DFT results

rev-vdW-DF2 predicts that the band of the bend of OH bonded to Hf and Si (mixed with the Si-O stretch of OH bonded to Si; bend of OH bonded to Si; 2 modes per cell) at the reacting site before the step Hf-O-H* + Ti(OMe)4 → Hf-O-Ti(OMe)3* + MeOH (earlier: HfCl4 binds at O-H and loses Cl as HCl, then H2O replaces the grafted group's Cl with OH, releasing HCl (three times)) on α-cristobalite SiO2(101) with 4.9 single silanols per nm² (1.6 nm² cell) (remark: such values missed their lab check in r2SCAN+rVV10) has an intensity-weighted average harmonic wavenumber of 981 1/cm.